Calculated properties

compound; space group; system; functional; remark; defect formation energy [eV]
yttrium scandium gallium nitride (YSc2GaN); P4/mmm; neutral point defect O(i), 30 atoms per supercell, pure elements as reference; PBEsol; -; -4.2
magnesium silicide (Mg2Si); P4/nmm; neutral point defect Va(Si), 24-atom simulation cell, Mg-rich chemical potentials; HSE06; doubtful: it includes the strain energy of another functional's geometry; 0.8
copper mercury fluoride (CuHgF5); P-1; neutral point defect Va(Hg), 28 atoms per supercell, pure elements as reference; PBEsol; doubtful; 4.2
rubidium beryllium iodide (RbBeI3); C2/m; neutral point defect Va(Rb), 30 atoms per supercell, pure elements as reference; r2SCAN; -; 4.5
calcium platinum silver germanide (Ca2Pt3AgGe4); P-4m2; neutral point defect Pt(Ge) (site 1 of 3), 30 atoms per supercell, pure elements as reference; PET-MAD-S 1.6 (machine-learned potential); -; 0.3
CaLa3Se4; Cmmm; neutral La vacancy (site 2 of 2), 32-atom cell, from the pure elements; HSE06; doubtful: it includes the strain energy of another functional's geometry; 2.0
CaIn2TiO6; R3; neutral In-on-Ca antisite, 40-atom cell, from the pure elements; PBEsol; -; 4.3
Sr2Ni4SnSb3; P-4m2; neutral Sn-on-Sr antisite, 30-atom cell, from the pure elements; PBEsol; -; 2.5
K2MoO3S; C2/m; neutral O vacancy (2-fold site), 28-atom cell, from the pure elements; PBEsol; -; 4.9
intermetallic Pt6PdSn; P4/mmm; neutral point defect Va(Sn), 32 atoms per supercell, pure elements as reference; MS-B86bl; doubtful: it includes the strain energy of another functional's geometry; 2.6
Cd8SeTe7; R3m; neutral Te vacancy (site 4 of 7), 48-atom cell, from the pure elements; HSE06; -; 3.0
SnVS3Te; P3m1; neutral point defect S(Te), 24 atoms per supercell, pure elements as reference; rVV10; -; -0.7